First-principles data

1. (110) GaNi2Sc surface [Fm-3m], 8.4 Å film: HSE density of states N(E) averaged over approximately EF ± 0.2 eV 0.488 states/eV per atom
2. BaGa3Al [I4mm]: N12 density of states N(E) averaged over approximately EF ± 0.2 eV 0.296 states/eV per atom
3. Pd2B [Pnnm]: SG4 density of states N(E) averaged over approximately EF ± 0.2 eV 0.284 states/eV per atom
4. CuZrP2 [P4/nmm], (100) surface, 5.3 Å film: GGA-PBEsol density of states N(E) averaged over approximately EF ± 0.2 eV 0.523 states/eV per atom
5. Sr4Zn [I4/m], (101) surface, 11.2 Å film: r²SCAN density of states N(E) averaged over approximately EF ± 0.2 eV 1.200 states/eV per atom
6. Al4Ni2PtRu [P4mm]: HSE density of states N(E) averaged over approximately EF ± 0.2 eV 0.231 states/eV per atom
7. NiNb2Ge2 [C2/m]: r2SCAN+rVV10 density of states N(E) averaged over approximately EF ± 0.2 eV 0.267 states/eV per atom
8. (101) Cu2PdY3 surface [P4/mmm], 9.8 Å film: HSE density of states N(E) averaged over approximately EF ± 0.2 eV 0.723 states/eV per atom
9. FePdSb4 [P21/c], (001) surface, 12.8 Å film: HSE density of states N(E) averaged over approximately EF ± 0.2 eV 0.365 states/eV per atom
10. CuPd3Pt2 [P4/mmm]: vdW-DF3-opt2 density of states N(E) averaged over approximately EF ± 0.2 eV 1.577 states/eV per atom
11. (10-10) Mn3LaGe2 surface [P63/mmc], 3.5 Å film: GGA-PBEsol density of states N(E) averaged over approximately EF ± 0.2 eV 1.175 states/eV per atom, spin polarization P close to the Fermi level -26.22 %, maximum local spin moment 3.719 Bohr magnetons
12. ScSeS [P21]: r2SCAN+D3(BJ)-ATM (remark: doubtful: the cell's symmetry or starting geometry may have kept it from a lower structure) density of states N(E) averaged over approximately EF ± 0.2 eV 0.000 states/eV per atom
13. (100) Co5Ta4 surface [I4/mmm], 8.0 Å film: HSE density of states N(E) averaged over approximately EF ± 0.2 eV 0.529 states/eV per atom
14. (110) FeMo4Nb5 surface [P4/mmm], 9.0 Å film: GGA-PBEsol (remark: doubtful) density of states N(E) averaged over approximately EF ± 0.2 eV 0.894 states/eV per atom
15. Zn3Au3Ca, film, in (0001) orientation,, about 10 Å thick (on the ordered crystal's own axes): r²SCAN density of states N(E) averaged over approximately EF ± 0.2 eV 0.332 states/eV per atom
16. TiTe2 [P63mc], sheet, 4 layers: r²SCAN density of states N(E) averaged over approximately EF ± 0.2 eV 0.416 states/eV per atom
17. Au4InSi [P-1], (100) surface, 4.5 Å film: r²SCAN (remark: doubtful) density of states N(E) averaged over approximately EF ± 0.2 eV 0.350 states/eV per atom
18. (111) Pt3Yb surface [Pm-3m], 9.3 Å film: HSE density of states N(E) averaged over approximately EF ± 0.2 eV 1.173 states/eV per atom
19. PtPd2Au [C2/m], (11-20) surface, 6.9 Å film: HSE density of states N(E) averaged over approximately EF ± 0.2 eV 0.621 states/eV per atom
20. (311) Sn2Ir surface [Fm-3m], 3.8 Å film: WC density of states N(E) averaged over approximately EF ± 0.2 eV 0.639 states/eV per atom
21. (101) AgSr8 surface [I4/mmm], 8.4 Å film: r²SCAN (remark: doubtful) density of states N(E) averaged over approximately EF ± 0.2 eV 1.133 states/eV per atom
22. Pt2Mg3Ba2 [C2/m]: BEEF-vdW density of states N(E) averaged over approximately EF ± 0.2 eV 0.487 states/eV per atom
23. SnHf4C2Se [P-6m2]: HSE density of states N(E) averaged over approximately EF ± 0.2 eV 0.278 states/eV per atom
24. Nb2CSb [R-3m], (11-20) surface, 6.5 Å film: GGA-PBEsol density of states N(E) averaged over approximately EF ± 0.2 eV 0.889 states/eV per atom